Computed values

We ran r2SCAN+rVV10 on GdRhBr6 (C2, No. 5) and found that its electron mass within layers is 3.4 m_e, its electron density of states mass is 3.3 m_e, its effective density of conduction states at 300 K is 1.5e+20 per cm³, its distance to the next conduction band of its spin is 0.14 eV, its distance to the conduction bottom of the other spin is 0.02 eV and its hole mass is 2.4 m_e. We ran r2SCAN+rVV10 on PdBrCl3 (P1, No. 1) and found that its electron mass within layers is 6.1 m_e, its electron density of states mass is 8.5 m_e, its effective density of conduction states at 300 K is 6.3e+20 per cm³, its distance to the next conduction band is 0.25 eV, its hole mass is 4.5 m_e and its hole mass within layers is 4.3 m_e.